MgRa$_{2}$Sb$_{2}$ (Ibam, orthorhombic) by HISS → theoretical largest gap near E$_{F}$ 1.436 eV, theoretical HOMO-LUMO gap 1.436 eV
Sc4SbTe3 (Cmmm), neutral Sc interstitial, 32-atom cell by r²SCAN → displacement d$_{max}$ of the most displaced host atom 0.721 Å
Zn$_{6}$Au$_{2}$Pd (C2/m, monoclinic), (001)-oriented surface, 7.8 Å film by GGA-PBEsol → density of states within about 0.2 eV of the Fermi energy 0.301 states/eV per atom
Ni$_{6}$Pd$_{2}$Fe (C2/m, monoclinic), (100)-oriented surface, 10.2 Å film by rev-vdW-DF2 → density of states within about 0.2 eV of the Fermi energy 1.289 states/eV per atom, spin polarization ratio near the Fermi energy -77.31 %, max. atomic spin moment m$_{s}$ 2.872 μB
Re$_{2}$SeTe$_{3}$ (P$\bar{1}$, triclinic), neutral oxygen interstitial, 36-atom cell by rVV10 → theoretical largest gap near E$_{F}$ 0.498 eV, theoretical HOMO-LUMO gap 0.498 eV
Pb$_{6}$PtNiSrBa (Amm2, orthorhombic) by r²SCAN → crystallographic density D$_{x}$ 9.961 g/cm3, avg. NN distance r$_{NN}$ 2.842 Å, lattice parameter a 7.127 Å, unit-cell parameter b 7.139 Å, c 11.28 Å, average bond length from Pt to its 5 closest atoms 2.762 Å
YPt4Ge, (001) film, about 14 Å thick (on the ordered crystal's own axes), with La for the outermost Y by MVS → density of states within about 0.2 eV of the Fermi energy 0.369 states/eV per atom
Ni$_{2}$YGe, (10$\bar{1}$0) slab, about 10 Å thick (on the ordered crystal's own axes) by HSE → theoretical VBM–CBM gap 0.00 eV